ScCrTaO<sub>7</sub> in P1, triclinic was studied in r2SCAN+rVV10, where its density equals 4.22 g/cm³, its energy above competing phases equals 66 meV/atom and its cohesive energy equals 6.36 eV/atom. Within DFT (r2SCAN), Zn4HfN4 in C2/c is found to have a density of 7.04 g/cm³, an energy above competing phases of 10 meV/atom and a cohesive energy of 4.02 eV/atom.